Calculated properties

We ran HSE06-D3(BJ)//r2SCAN+rVV10 on the etch step (*Ge)2(*SiH)Ge• + CF4(g) → (*Ge)2(*SiH)GeF + CF3(g) (the dangling bond taking F from CF4) on Si0.5Ge0.5(100)(2×1) with two H per dimer (one on each atom) (periodic slab with a lateral area of 1.22 nm²) (remark: its k-points omit Γ, so the gap may be too wide; one random arrangement of the alloy) and found that its theoretical HOMO–LUMO gap of the thin slab before the step, including surface states is 1.24 eV, its vacuum-aligned HOMO level of the starting slab is -5.15 eV, its E_LUMO − E_vac of the slab before reaction is -3.92 eV, its theoretical thin-slab band gap including surface states at the transition state is 1.16 eV, its theoretical thin-slab band gap including surface states after the reaction step and removal of any gaseous product is 2.04 eV and its E_HOMO of the reacted slab (E_vac = 0, any gas product removed) is -5.60 eV.

When the etch step (*O)3SiF + HCl(g) → (*O)2SiClF + *OH (HCl breaking the Si-O back bond) on α-cristobalite SiO2(101) with a surface NH2 density of 4.9 nm⁻² (periodic slab with a lateral area of 1.63 nm²) is calculated with HSE06-D3(BJ)//r2SCAN+rVV10 (remark: the surface is metastable, as it has a lower form), the theoretical HOMO–LUMO gap of the thin slab before the step, including surface states is 5.93 eV, the vacuum-aligned HOMO level of the starting slab is -6.62 eV, the E_LUMO − E_vac of the slab before reaction is -0.69 eV, the theoretical thin-slab band gap including surface states at the transition state is 6.17 eV and the theoretical electronic band gap of the product-adsorbed thin slab, with surface states included is 6.01 eV.

We ran HSE06-D3(BJ)//r2SCAN+rVV10 on the reaction N-H* + ZnMe2 → N-ZnMe* + CH4 (first ligand exchange) on β-Si3N4(0001) slab with 6.0 NH2 and 6.0 NH surface sites per nm² (periodic cell with a 1.50 nm² cross section) and found that its theoretical HOMO–LUMO gap of the thin slab before reaction (including surface states) is 4.14 eV, its vacuum-referenced highest occupied level of the unreacted slab is -4.86 eV, its vacuum-referenced LUMO level of the slab prior to the reaction is -0.73 eV, its theoretical band gap of the thin slab at the transition state (surface states included) is 4.34 eV, its theoretical thin-slab band gap including surface states after the reaction and removal of any gaseous product is 4.13 eV and its post-reaction HOMO level of the slab relative to E_vac (any gaseous by-product removed) is -4.98 eV.

When the reaction GeCl4(g) → GeCl3* + Cl* (dissociative adsorption; GeCl3 goes to the Si rest atom and Cl to the Si adatom) at an adatom and the nearest rest atom (bare Si and bare Si) on adsorbate-free Si(111)-2×2 with adatoms (periodic cell with a 1.54 nm² cross section) is calculated with HSE06-D3(BJ)//r2SCAN+rVV10 (remark: its k-points omit Γ, so the gap may be too wide), the theoretical HOMO–LUMO gap of the thin slab before reaction (including surface states) is 1.11 eV, the vacuum-referenced highest occupied level of the unreacted slab is -5.27 eV, the vacuum-referenced LUMO level of the slab prior to the reaction is -4.15 eV, the theoretical thin-slab band gap including surface states after the reaction and removal of any gaseous product is 1.03 eV, the post-reaction HOMO level of the slab relative to E_vac (any gaseous by-product removed) is -5.70 eV and the slab LUMO energy relative to vacuum after the reaction step (any gaseous product removed) is -4.67 eV.

When the reaction O-H* + O-SiCl3* → (O)2SiCl2* + HCl (later ligand exchange; following O-H* + SiCl4 → O-SiCl3* + HCl; the grafted Si is bonded to two O of the surface) on hydroxylated monoclinic HfO2 (-111) with terminal and bridging OH densities of 2.3 and 2.3 nm⁻² respectively (periodic cell with a 1.31 nm² cross section) is calculated with HSE06-D3(BJ)//r2SCAN+rVV10 (remark: other bonds change too), the theoretical thin-slab band gap including surface states after the reaction and removal of any gaseous product is 5.85 eV, the post-reaction HOMO level of the slab relative to E_vac (any gaseous by-product removed) is -7.64 eV and the slab LUMO energy relative to vacuum after the reaction step (any gaseous product removed) is -1.79 eV.

When the etch step (*Ge)(*GeH)2GeH + I(g) → (*Ge)(*GeH)2Ge• + HI(g) (I• taking H) on H-covered Ge(110) with one adatom bound to each topmost Ge (periodic slab with a lateral area of 1.36 nm²) is calculated with HSE06-D3(BJ)//r2SCAN+rVV10 (remark: its k-points omit Γ, so the gap may be too wide), the theoretical HOMO–LUMO gap of the thin slab before the step, including surface states is 2.47 eV, the vacuum-aligned HOMO level of the starting slab is -5.15 eV, the E_LUMO − E_vac of the slab before reaction is -2.68 eV, the theoretical thin-slab band gap including surface states after the reaction step and removal of any gaseous product is 1.14 eV, the E_HOMO of the reacted slab (E_vac = 0, any gas product removed) is -5.04 eV and the lowest unoccupied energy level of the slab relative to vacuum after the reaction step and removal of any gaseous product is -3.90 eV.